DFT results

Compound	Symmetry	Case	Functional	Result
InB2NSb2	P3m1	constrained to the GaB2NSb2 lattice	PBEsol	second-order elastic constant C33 294.3 GPa; second-order elastic constant C44 40.31 GPa; VRH Poisson's ratio 0.314; vL (polycrystal) 5.729 km s⁻¹; S-wave velocity of the polycrystalline material 2.982 km s⁻¹; Debye temperature from elastic wave velocities 394.0 K
La4In3	R-3	-	PBEsol	second-order elastic constant C33 95.29 GPa; second-order elastic constant C44 12.98 GPa; VRH Poisson's ratio 0.338; vL (polycrystal) 3.195 km s⁻¹; S-wave velocity of the polycrystalline material 1.581 km s⁻¹; Debye temperature from elastic wave velocities 170.7 K
Ni2CuIn4	R-3m	on the lattice of Ni2AuIn4	PBEsol	second-order elastic constant C33 90.77 GPa; second-order elastic constant C44 35.15 GPa; VRH Poisson's ratio 0.354; vL (polycrystal) 3.567 km s⁻¹; S-wave velocity of the polycrystalline material 1.695 km s⁻¹; Debye temperature from elastic wave velocities 211.5 K
Nb6Cu7	R-3m	-	PBEsol	second-order elastic constant C33 315.6 GPa; second-order elastic constant C44 75.06 GPa; VRH Poisson's ratio 0.319; vL (polycrystal) 5.633 km s⁻¹; S-wave velocity of the polycrystalline material 2.902 km s⁻¹; Debye temperature from elastic wave velocities 400.4 K
Pb2Ge3C	P3m1	-	PBEsol	second-order elastic constant C33 102.3 GPa; second-order elastic constant C44 20.58 GPa; VRH Poisson's ratio 0.305; vL (polycrystal) 3.467 km s⁻¹; S-wave velocity of the polycrystalline material 1.836 km s⁻¹; Debye temperature from elastic wave velocities 211.4 K
Ti2PBi	P63/mmc	-	vdW-DF2	second-order elastic constant C33 137.2 GPa; second-order elastic constant C44 68.80 GPa; VRH Poisson's ratio 0.255; vL (polycrystal) 4.712 km s⁻¹; S-wave velocity of the polycrystalline material 2.701 km s⁻¹; Debye temperature from elastic wave velocities 326.2 K
SrMnTeO6	P312	-	r2SCAN	second-order elastic constant C33 126.2 GPa; second-order elastic constant C44 44.93 GPa; highest spin magnetic moment among all atomic sites 2.636 μ_B; VRH Poisson's ratio 0.290; vL (polycrystal) 6.011 km s⁻¹; S-wave velocity of the polycrystalline material 3.269 km s⁻¹
La3RuGa2Zn3	P-62m	-	r2SCAN	second-order elastic constant C33 110.6 GPa; second-order elastic constant C44 44.73 GPa; VRH Poisson's ratio 0.288; vL (polycrystal) 3.611 km s⁻¹; Debye temperature from elastic wave velocities 233.6 K
Ba2CaO3	P-3m1	-	r2SCAN	second-order elastic constant C33 155.1 GPa; second-order elastic constant C44 48.42 GPa; VRH Poisson's ratio 0.283; vL (polycrystal) 5.123 km s⁻¹; S-wave velocity of the polycrystalline material 2.817 km s⁻¹; Debye temperature from elastic wave velocities 352.5 K
Mg2Pt9Ru	P4/mmm	-	PBEsol	second-order elastic constant C33 331.5 GPa; second-order elastic constant C44 120.9 GPa; VRH Poisson's ratio 0.316; vL (polycrystal) 4.563 km s⁻¹; S-wave velocity of the polycrystalline material 2.369 km s⁻¹; Debye temperature from elastic wave velocities 321.2 K
KBiF6	R-3	-	HISS	second-order elastic constant C33 18.55 GPa; second-order elastic constant C44 5.57 GPa; VRH Poisson's ratio 0.299; vL (polycrystal) 2.099 km s⁻¹; S-wave velocity of the polycrystalline material 1.123 km s⁻¹; Debye temperature from elastic wave velocities 146.3 K
dimanganese nitride	P63/mmc	-	PBEsol	second-order elastic constant C33 731.1 GPa; second-order elastic constant C44 178.9 GPa; VRH Poisson's ratio 0.256; vL (polycrystal) 8.808 km s⁻¹; S-wave velocity of the polycrystalline material 5.046 km s⁻¹; Debye temperature from elastic wave velocities 818.6 K